Computed values

B3LYP-D4/C-PCM gives the second TS in the aqueous In-N bond-breaking reaction between HF and the InF2(H2O)-NHIn(OH)2(H2O) cluster model of InN (3 further explicit waters, etchant at 1 mol/L, a path on which the metal first binds the new group; at this point: In-N breaks and 2 H transfers) an In–N distance to the leaving group of 3.010 Å and an imaginary frequency (absolute value) of 154 cm^-1.